At the DFT (r2SCAN) level, AgCaAs in P-62m shows an electrons per atom (filled shells, Ag 4d) of 9.9, a band centre from the Fermi level (filled shells, Ag 4d) of -5.24 eV, an electrons per atom (filled shells, As 4s) of 1.8, a band centre from the Fermi level (filled shells, As 4s) of -11.30 eV, an electrons per atom (filled shells, As 4p) of 4.7 and a band centre from the Fermi level (filled shells, As 4p) of -2.96 eV.
According to DFT (r2SCAN), BaAlNpO6 in P312 has an electrons per atom (filled shells, Np 5f) of 3.5, a band centre from the valence band top (filled shells, Np 5f) of -1.93 eV, an electrons per atom (filled shells, O 2p) of 4.7 and a band centre from the valence band top (filled shells, O 2p) of -2.17 eV.
At the DFT (r2SCAN) level, Al2Ta2Ti5 in C2/m shows an electrons per atom (filled shells, Ti 3d) of 2.9, a band centre from the Fermi level (filled shells, Ti 3d) of -1.32 eV, an electrons per atom (filled shells, Ta 5d) of 4.1, a band centre from the Fermi level (filled shells, Ta 5d) of -1.80 eV, an electrons per atom (filled shells, Al 3p) of 2.6 and a band centre from the Fermi level (filled shells, Al 3p) of -2.59 eV.
According to DFT (r2SCAN), AlCrCo2 in Fm-3m has an electrons per atom (filled shells, Co 3d) of 7.9, a band centre from the Fermi level (filled shells, Co 3d) of -1.87 eV, an electrons per atom (filled shells, Cr 3d) of 5.2, a band centre from the Fermi level (filled shells, Cr 3d) of -1.93 eV, an electrons per atom (filled shells, Al 3p) of 2.5 and a band centre from the Fermi level (filled shells, Al 3p) of -3.50 eV.
At the DFT (r2SCAN) level, Ag4Mg8Ba in I4/mmm shows an electrons per atom (filled shells, Ba 5p) of 6.0, a band centre from the Fermi level (filled shells, Ba 5p) of -13.66 eV, an electrons per atom (filled shells, Ag 4d) of 9.9 and a band centre from the Fermi level (filled shells, Ag 4d) of -5.12 eV.
According to r2SCAN+rVV10, BiAg2GeSe4 in Pmn2_1 has an electrons per atom (filled shells, Ag 4d) of 9.8, a band centre from the Fermi level (filled shells, Ag 4d) of -4.48 eV, an electrons per atom (filled shells, Bi 6s) of 2.0, a band centre from the Fermi level (filled shells, Bi 6s) of -11.29 eV, an electrons per atom (filled shells, Bi 6p) of 2.6 and a band centre from the Fermi level (filled shells, Bi 6p) of -3.60 eV.
At the r2SCAN+U level, CoCaF4 in I4/mcm shows an electrons per atom (filled shells, Co 3d) of 7.1, a band centre from the valence band top (filled shells, Co 3d) of -2.14 eV, an electrons per atom (filled shells, F 2p) of 5.8 and a band centre from the valence band top (filled shells, F 2p) of -3.27 eV.
According to r2SCAN+rVV10, C12H15N3O4 in P1 has an electrons per atom (filled shells, N 2p) of 3.5 and a band centre from the valence band top (filled shells, N 2p) of -5.10 eV.